When Si_Hf in the TiN(001)/m-HfO2(010)/TiN(001) stack with 3.7 excess O per nm² (in m-HfO2, 3.6 Å from the outermost atomic plane of the electrode at interface 1, coordinated by 6 O, 9.4×10¹³ cm⁻²) is calculated with LAK (remark: one site in one model), the Bader electron transfer from the defect to the electrode is 0.10 and the Q_Bader(Si) is 3.34 e.